When BaSc2Si3O10(001) (P21/m) (2 O (out of BaO2) termination above Ba (out of BaO2) and Si2O2, from the bulk band edges) is calculated with HSE06, the ionisation energy is 7.63 eV.
When RbNaLi6Si2O8(100) (C2/m) (Rb termination above 2 O, from the bulk band edges) is calculated with r2SCAN, the ionisation energy is 3.99 eV.
When the (1-20) facet of lithium niobium oxide Li6Nb2O7 (P-1) (Li termination above Li4Nb2O7, from the bulk band edges) is calculated with r2SCAN, the ionisation energy is 2.48 eV.
When ordered Hg0.5Cd0.5Se(010) (Pmn21) (CdSe termination above CdSe, from the bulk band edges) is calculated with r2SCAN+rVV10, the ionisation energy is 5.78 eV.
When eulytine-type BGO(100) (half a plane of Ge termination above 2 O, from the bulk band edges) is calculated with HSE06, the ionisation energy is 7.05 eV.
When the (010) facet of selenium monosulfide (SeS) (Fddd) (S termination above 2 Se, from the bulk band edges) is calculated with HSE06, the ionisation energy is 5.79 eV.
We ran r2SCAN+rVV10 on the (0001) facet of cesium neodymium telluride CsNdTe2 (R-3m) (half a plane of Cs termination above Te, from the bulk band edges) (remark: 4f levels left out) and found that its ionisation energy is 1.86 eV.
When the (001) facet of zinc tungstate (ZnWO4) (P21/c) (O termination above O and ZnW, from the bulk band edges) is calculated with r2SCAN, the ionisation energy is 7.42 eV.
When Cu2ZnSnSeS3(11-1) (P1) (Se termination above CuZn, from the bulk band edges) is calculated with HSE06, the ionisation energy is 6.27 eV.
We ran r2SCAN on the (010) facet of barium aluminum oxide Ba3Al4O9 (P-1) (Ba termination above O, from the bulk band edges) and found that its ionisation energy is 4.38 eV.
When the (110) facet of magnesium antimonate (MgSb2O6) (P42/mnm) (3 O termination above Mg2Sb4O6, from the bulk band edges) is calculated with HSE06, the ionisation energy is 9.29 eV.
We ran r2SCAN on Ag2SiS3(100) (P21/c) (Ag termination above S, from the bulk band edges) and found that its ionisation energy is 5.68 eV.
We ran r2SCAN+rVV10 on the (011) facet of titanium tin oxide TiSnO3 (P21/m) (Sn termination above O, from the bulk band edges) and found that its ionisation energy is 5.57 eV.
We ran HSE06 on the (110) facet of niobium rhodium gallium antimonide Nb2Rh2GaSb (I-42d) (Nb2Rh2GaSb termination above Nb2Rh2GaSb, from the bulk band edges) and found that its ionisation energy is 4.48 eV.
We ran HSE06 on Cu2Al2Te3S(11-1) (C2) (Cu termination above Te, from the bulk band edges) and found that its ionisation energy is 5.73 eV.
When the (100) surface of Sr3AlO4F (I4/mcm) (ending in Sr over 2 O, from the bulk band edges) is calculated with HSE06, the ionisation energy is 4.93 eV.
We ran r2SCAN on the (110) surface of PdP2 (C2/c) (ending in half a plane of P over P and Pd, from the bulk band edges) and found that its ionisation energy is 5.60 eV.
When the (11-20) surface of BaSn3O4 (P-62c) (ending in BaO over Sn, from the bulk band edges) is calculated with HSE06, the ionisation energy is 4.26 eV.
We ran r2SCAN on monoclinic erbium oxyhydroxide(100) (H termination above 2 O, from the bulk band edges) (remark: 4f levels left out) and found that its ionisation energy is 5.38 eV.
When Mn3SiO4F2(010) (Pnma) (Mn termination above F, from the bulk band edges) is calculated with HSE06, the ionisation energy is 5.81 eV.
When the (102) surface of AgCu3In4Te8 (P1) (ending in 2 Te over AgCuIn2, from the bulk band edges) is calculated with r2SCAN+rVV10, the ionisation energy is 4.87 eV.
When the (0001) facet of barium nickel oxide BaNi4O8 (R-3m) (half a plane of Ba termination above 4 O, from the bulk band edges) is calculated with HSE06, the ionisation energy is 3.00 eV.
When wolframite-type magnesium tungsten oxide(110) (P2/c) (O termination above O, from the bulk band edges) is calculated with HSE06, the ionisation energy is 9.59 eV.
When β-chromium(III) phosphate(112) (O termination above O, from the bulk band edges) is calculated with HSE06, the ionisation energy is 8.56 eV.